Calculated properties

With PET-OMAD-S (machine-learned potential), we obtain for the Mg-Nb-Zr compound Mg2Nb2Zr in I4/mmm (remark: without LO-TO splitting) a maximum zone-center phonon frequency (no LO-TO splitting) of 239 cm⁻¹.
With LDA, we obtain for Cs5AuO2S in P4/mmm a Hill shear modulus of 8.82 GPa, a Hill Young's modulus EH of 23.88 GPa, an elastic tensor component C11 of 46.37 GPa, an elastic tensor component C12 of 10.36 GPa and an elastic tensor component C13 of 18.20 GPa.